compound  symmetry  theory  remark  result
monolayer GeS on Mo(100)  -  r2SCAN+rVV10 with HSE06 band edges  the sheet didn't stay whole; this method failed a lab check: a barrier's change between two contacts, against spectra  φBn 0.876 eV; φBp 1.52 eV
Co3InSn2  P6/mmm  PBEsol  -  bulk elastic modulus 140 GPa